Computed values

1. CH$_3$NC(CH$_3$)NCH(a) → CH$_3$NC(CH$_3$)NC(a) + H(a) on the Ir(111) facet: harmonic transition-state theory on RPBE//rev-vdW-DF2 log10 of the forward rate constant in s⁻¹ (200 °C) 6.1, log10 of the forward rate constant in s⁻¹ (300 °C) 7.4, log10 of the forward rate constant in s⁻¹ (400 °C) 8.2, log10 of the backward rate constant in s⁻¹ (300 °C, per site at unit coverages) 3.6
2. glassy Ga$_2$O$_3$, Ga atom (bonded to 5 O; 3.19 Å from the defect) at interstitial H (charge +1; as a hydroxyl; nearest metals Ga at 2.5 Å, Ga at 2.6 Å, Ga at 2.6 Å, Ga at 3.2 Å and Ga at 3.3 Å): LAK on r2SCAN geometries (remark: such values missed their lab check; a learned potential made the glass) quadrupole coupling C_Q of ⁷¹Ga -13.2 MHz
3. amorphous SiO$_2$ surface with a coverage of 4.1 OH/nm², etch step (*O)2SiCl2 + HF(g) → (*O)SiCl2F + *OH (HF breaking the Si-O back bond; once the site has reacted with 1 HCl), Si site with initial bond lengths Si-O 1.60, 1.61 Å and Si-Cl 2.02, 2.04 Å, breaking the 1.61 Å bond, 1.45 nm² cell: HSE06-D3(BJ)//r2SCAN+rVV10 with a ωB97M-V cluster correction (remark: not checked against measurements; one patch of a glass that a learned potential made; one site of one small amorphous model; the surface is metastable, as it has a lower form) adsorption energy before reaction (negative if bound) -0.63 eV, reaction energy (from the separated reactants to the product) -0.65 eV
4. orthorhombic RhSi (space group Pnma), Rh self-interstitial ($\mathrm{Rh_{i}}$): r2SCAN + transition-state theory with r2SCAN vibrations (remark: this method missed its lab check on diffusion in compounds; a lower path may exist) log10 of the defect's own diffusion coefficient in cm²/s at 300 °C (along a) -18.0